DFT results

DFT-PBEsol run on NiAs-type ScTe, Mg on the Sc site, 25% Mg finished: DOS near EF (about ±0.4 eV) = 0.672 states/eV per atom
DFT-PBEsol run on Pd₃Au₃Ag₃In₄Sn₂ in #146 finished: DOS near EF (about ±0.4 eV) = 0.322 states/eV per atom
HISS run on In₂Al₄N₃P₃ in #8 finished: DOS near EF (about ±0.4 eV) = 0.036 states/eV per atom
DFT-HSE06 run on intermetallic LaRh₂Zn₅ in #71, Ga on the Zn site (9-fold site), 1 in 20 finished: DOS near EF (about ±0.4 eV) = 0.391 states/eV per atom
AM05 run on NaRuBi₂O₆ (sodium ruthenium bismuth oxide) in #146 finished: DOS near EF (about ±0.4 eV) = 0.504 states/eV per atom
WC run on Zr2PdZn2 in P4/mbm, neutral H interstitial, 30-atom cell finished: DOS near EF (about ±0.4 eV) = 0.763 states/eV per atom
DFT-r2SCAN run on HfZrTaSe₆ (hafnium zirconium tantalum selenide) in #156, Cl on the Se site (site 2 of 6), 1 in 24 finished: DOS near EF (about ±0.4 eV) = 0.336 states/eV per atom
optB88-vdW run on intermetallic Fe₂NiGa in #123 finished: DOS near EF (about ±0.4 eV) = 0.773 states/eV per atom, spin polarisation near the Fermi level = -43.86 %, maximum local spin moment = 2.297 μB
DFT-HSE06 run on B2 PdCu, Si on the Pd site, 1 in 16 finished: DOS near EF (about ±0.4 eV) = 0.212 states/eV per atom
HISS run on D022 NbPd₃ finished: DOS near EF (about ±0.4 eV) = 0.331 states/eV per atom
DFT-PBEsol run on Y₂ScTe₂ (yttrium scandium telluride) in #127 finished: DOS near EF (about ±0.4 eV) = 0.942 states/eV per atom
GAM run on Pd5Al6 in C2/m finished: DOS near EF (about ±0.4 eV) = 0.330 states/eV per atom